Relaxed structures from a DFT study of the gas-phase protolysis SiHCl2OH + H2O → SiHCl(OH)2 + HCl

They can include metastable forms and fragments. Learned potentials proposed many of the starting structures.

A free molecule (1 Cl, 3 H, 2 O and 1 Si atoms, singlet), relaxed in ωB97X-D3(BJ):
7
pbc="F F F"
O -0.351 1.512 -0.316
H 0.451 2.004 -0.113
Si -0.323 -0.107 -0.184
H -1.697 -0.571 -0.418
O 0.268 -0.526 1.282
H 0.761 -1.348 1.356
Cl 0.891 -0.964 -1.607
